Computed values

- InGaZnO4 (P2/m), interstitial H next to interstitial O, Ga and Zn ordered in rows, charge +1, on the O site with 1 Ga at 1.94 Å and 3 In at 2.21 to 2.23 Å, atom: Ga with 5 O at 1.86 to 2.11 Å, 2.4 Å from the defect: PBEsol ΔSCF on r2SCAN geometries (remark: such values missed their lab check, which had only other elements) core-level Ga 2p binding-energy shift (relative to the perfect crystal) 0.57 eV